First-principles data

monoclinic ZnSiO$_3$ pyroxene, interstitial zinc, in the growth that favours it most; r²SCAN with HSE06 band edges (remark: further charges may be stable); formation energy for E$_F$ in the middle of the band gap: 0.63 eV
Be$_3$SrO$_4$ (P$\bar{6}$2c), beryllium-site gallium, site 4f at 1/3 2/3 0.57, in the growth that favours it most; r²SCAN with HSE06 band edges; formation energy for E$_F$ in the middle of the band gap: 0.80 eV
Zn2WO4 (C2/c), Nb on W's site, in the growth that favours it most; r²SCAN with HSE06 band edges; formation energy for E$_F$ in the middle of the band gap: -0.04 eV
Sn$_2$Ba$_3$O$_7$ (I4/mmm), barium-site lanthanum, site 4e at 0 0 0.19, in the growth that favours it most; r²SCAN with HSE06 band edges (remark: further charges may be stable); formation energy for E$_F$ in the middle of the band gap: -0.82 eV